Computed values

* Sc3GaN4 [R-3m]: PET-OMat-S (machine-learned potential) shear modulus (Hill average) 99.76 GPa, Young's modulus (Hill average) 256.2 GPa, elastic constant C11 384.4 GPa, elastic constant C12 124.8 GPa, elastic constant C13 91.27 GPa, elastic constant C33 394.7 GPa